The etch step (*O)2Si(OH)2 + H2O(g) → (*O)Si(OH)3 + *OH (H2O breaking the Si-O back bond, with a neighbouring group of the surface as the proton's relay) on α-quartz SiO2(0001) surface with 9.7 geminal OH groups per nm² (in-plane cell area of 1.44 nm²) was studied in transition-state theory on RPBE//r2SCAN+rVV10 (remark: r2SCAN+rVV10 missed its lab check on barriers; a higher saddle may lie on the way), where its log base 10 of the number of barrier crossings per second per open site from the gas at 25 °C and 1 Torr equals -33.5, its log base 10 of the number of barrier crossings per second per open site from the gas at 250 °C and 1 Torr equals -18.6, its log base 10 of the number of barrier crossings per second per open site from the gas at 600 °C and 1 Torr equals -10.6, its log10 of the rate constant in s⁻¹ for passage from the adsorbed state through the TS at 25 °C equals -26.3 and its log10 of the rate constant in s⁻¹ for passage from the adsorbed state through the TS at 250 °C equals -10.1.

Within r²SCAN, B(C) in 4H-carborundum (global-minimum configuration found for each charge state) (remark: not checked against measurements) is found to have a relaxation volume ΔV_rel of the -1 charge state, Fermi energy at the valence band edge of 5.2 Å³, a relaxation volume of the defect with charge -1, electron chemical potential at the CBM of 4.9 Å³, a slope of defect formation energy vs. (001) biaxial tensile strain, charge state -1, Fermi level at VBM of -102 meV/% and a formation energy change per unit tensile strain under [100] uniaxial stress, q = -1, EF at the valence band maximum of -41 meV/%.

brookite TiO2 with 2 Al for Ti and 2 Cl for O in 8 formula units (minimum-energy configuration among those examined, at zero applied stress) was studied in r2SCAN+rVV10 (remark: this method missed its lab check; these methods wrongly put other TiO2 phases below rutile; the brookite cell's phonons weren't tested), where its total energy referenced to the rutile polymorph equals -49.4 meV per formula unit.

Within BEEF-vdW on rescaled rev-vdW-DF2 geometries, C in place of one Si atom 0.3 Å below the Si-terminated C49-TiSi2(021) surface (axes a < c < b, C relaxes off the site) (remark: the same calculation in rev-vdW-DF2 missed its lab check on pure metals; the real surface would probably be partly covered by its own adatoms) is found to have a reaction energy for C substitution on the Si site, consuming CH4(g) and producing 2 H2(g) and Si(s) of 2.86 eV and an energy change on moving the impurity to this site from an equivalent site 5.1 Å below the surface of -1.36 eV.

Within rev-vdW-DF2//r2SCAN+rVV10, the reaction N-H* + MoCl5 → N-MoCl4* + HCl at a full inhibitor layer of HCOOH (bound by HCOOH + NH2* → CHO2* + NH3; 4.3 per nm²) on a-Si3N4 slab terminated by NH2 (4.3 nm⁻²) and NH (4.3 nm⁻²) (supercell area of 1.16 nm²) (remark: not checked against measurements; its edge-sharing tetrahedra may be unusually reactive; one patch of a glass that a learned potential made; the slab has a lower form) is found to have an ETS − E(separated reactants) of 0.26 eV, an activation barrier relative to the adsorbed state of 1.18 eV, a transition-state destabilization by the inhibitor (positive if raised), inhibited minus uninhibited surface at their respective best sites of 1.10 eV, a reaction energy to the adsorbed products, relative to the separated reactants of -0.86 eV and an E(separated products) − E(separated reactants) of -0.54 eV.

Ni(CH2CHCH2)2/Si2Cl6/H2 thermal ALD of NiSi (dosed in that order) on Ni/Si-terminated NiSi(111) (doses: 10 Pa for 2 s then 100 Pa for 10 s then 100 Pa for 10 s, with 5 s purges) was studied in a mean-field microkinetic model on rev-vdW-DF2 (worse than guessing on published processes) (remark: this model missed its lab check; growth from the precursor alone may be false; the model has no sink for the precursor's carbon, so any that stays limits growth; unlimited, CVD-like growth from an endless supply of gas, off the film's composition, with solid C favoured; the precursor alone deposits more if its residues can form a compound), where its net Ni GPC at 400 °C equals 4.5 atoms/nm² and its net Si GPC at 400 °C equals 0.00 atoms/nm².

Within HSE06 on r2SCAN geometries, a Zn atom (bonded to 4 O; 3.41 Å from the defect) at interstitial H (charge -1; as a hydroxyl; nearest metals Zn at 2.3 Å, Ga at 2.5 Å, Zn at 2.8 Å, Ga at 2.9 Å and Ga at 3.2 Å) in amorphous InGaZnO4 (a-InGaZnO4) (remark: such values missed their lab check; a learned potential made the glass; it may ionize in a larger cell; metals trap two of the electrons, and in HSE06 such forms are almost never as stable as charge +1; includes a lasting rearrangement of the glass) is found to have a ⁶⁷Zn NQCC (C_Q) of 32.4 MHz.

Within r²SCAN, an ordered alloy with P substituting for 1 of 8 N atoms in aluminium nitride [P63mc] (B4 parent lattice, cell formula Al8N7P, cell symmetry P3m1, total charge 0, tensile axis [0001], uniaxial stress conditions) is found to have a bond distance r_Al–N (bond with the largest elongation, ε_tensile = 0%) of 1.953 Å, a bond distance r_Al–N (bond with the largest elongation, ε_tensile = 1%) of 1.967 Å, a bond distance r_Al–N (bond with the largest elongation, ε_tensile = 2.5%) of 1.989 Å, a bond distance r_Al–N (bond with the largest elongation, ε_tensile = 5%) of 2.036 Å, a bond distance r_Al–N (bond with the largest elongation, ε_tensile = 7.5%) of 2.100 Å and a bond distance r_Al–N (bond with the largest elongation, ε_tensile = 10%) of 2.197 Å.

the gas-phase dissociation BMe2Br → BMeBr + CH3 was studied in ωB97M-V//ωB97X-D3(BJ) (remark: not checked against measurements), where its ΔE_diss(0 K) equals 4.56 eV.

The reaction Ru(dmbd)(CO)3 → C9H9O3Ru* + H* (by C-H scission; Ru(dmbd)(CO)3 = tricarbonyl(2,3-dimethylbutadiene)ruthenium) at a full inhibitor layer of pyridine (bound by pyridine → pyridine*; 2.5 per nm²) on bare Ru(0001) slab (supercell area of 1.57 nm²) was studied in r2SCAN+rVV10, where its reacting C-H distance at the transition state equals 1.49 Å, its reacting H-Ru distance at the transition state equals 1.64 Å and its reacting C-Ru distance at the transition state equals 2.19 Å.

Within ωB97M-V//ωB97X-D3(BJ), gaseous HfCpH3 (name: (cyclopentadienyl)trihydridohafnium) is found to have an energy of the rearranged cation relative to the cation at the neutral geometry of -1.89 eV and an energy of the relaxed anion relative to the anion at the neutral geometry of -0.15 eV.

Within r2SCAN+rVV10//rev-vdW-DF2, H2O on O/Ir(111) at an O precoverage of 5.8 atoms/nm² (A = 1.03 nm²) (remark: the same calculation in rev-vdW-DF2 missed its lab check on clean surfaces) is found to have an adsorption energy E_ads (negative = bound) of -0.98 eV and a coverage-induced change in adsorption energy from the clean surface (positive if weaker) of -0.29 eV.